DFT results

r²SCAN+D3(BJ) run on BiLi4Nb2O12Ta (R3, rhombohedral), uniaxially strained by +3% along [0001] (remark: doubtful) finished: harmonic mean of the directional hole effective masses = 1.925 mₑ
WC run on vacancy-ordered double perovskite caesium hexachloroplatinate, uniaxially strained by +1% along [111] finished: harmonic mean of the directional hole effective masses = 3.365 mₑ
LDA run on Janus SnSSe (P3m1) finished: harmonic mean of the directional hole effective masses = 0.662 mₑ, G_H = 23.89 GPa, E_VRH = 60.63 GPa, c11 = 121.0 GPa, c12 = 35.19 GPa
LDA run on SnMgO2 (P4mm), at 4 GPa finished: harmonic mean of the directional hole effective masses = 0.640 mₑ
PBE run on lanthanum niobate (LaNbO4) (I41/a, tetragonal), (001) biaxial strain, ε = +1% (remark: doubtful) finished: harmonic mean of the directional hole effective masses = 2.371 mₑ
GFN1-xTB (tight binding) run on 3C-silicon carbide, +1.5% [110] uniaxial strain, lateral dimensions fixed finished: harmonic mean of the directional hole effective masses = 0.722 mₑ, elastic strain energy = 3.196 meV/atom, longitudinal stress in uniaxial tension (+) or compression (−) = 5.985 GPa [measured: unstrained SiC (3C, F-43m): hole mass 0.45 m_e]
r²SCAN+rVV10 run on B7InN8 (Cmm2, orthorhombic), at p = 2 GPa (remark: doubtful) finished: harmonic mean of the directional hole effective masses = 0.687 mₑ
PBEsol run on CsCu2Cl3 (Cmcm), +0.8% biaxial strain in the (001) plane finished: harmonic mean of the directional hole effective masses = 3.133 mₑ, elastic strain energy = -0.029 meV/atom, ⟨σ_∥⟩ (tension positive) = 0.126 GPa
LDA run on lithium hydroxide (LiOH) (P4/nmm, tetragonal), (001) biaxial strain, ε = +1% finished: harmonic mean of the directional hole effective masses = 1.680 mₑ, elastic strain energy = 0.391 meV/atom, ⟨σ_∥⟩ (tension positive) = 0.823 GPa
GLLB-SC run on Hf3ZrO8 (P-4m2) (remark: doubtful) finished: harmonic mean of the directional hole effective masses = 1.544 mₑ
PBE run on ordered AlP0.5Sb0.5 (R3m, rhombohedral) finished: harmonic mean of the directional hole effective masses = 0.222 mₑ
TASK run on wurtzite gallium(III) phosphide, uniaxially strained by +0.5% along [1-100] finished: harmonic mean of the directional hole effective masses = 0.315 mₑ [measured: unstrained GaP (F-43m): hole mass 0.5 m_e (298 K)]
LDA run on ZnSe (R3m) finished: harmonic mean of the directional hole effective masses = 0.236 mₑ [measured: ZnSe (zincblende, F-43m): hole mass 0.6 m_e (300 K)]
LDA run on BrClPt (Cc, monoclinic), (010) biaxial strain, ε = +1.5% finished: harmonic mean of the directional hole effective masses = 1.662 mₑ
GLLB-SC run on B3Ga4P7 (Cm, monoclinic), +3% [001] uniaxial strain, lateral dimensions fixed finished: harmonic mean of the directional hole effective masses = 0.286 mₑ
r²SCAN+rVV10 run on Al2CaHfO6 (P4/mmm, tetragonal) (remark: doubtful) finished: harmonic mean of the directional hole effective masses = 0.821 mₑ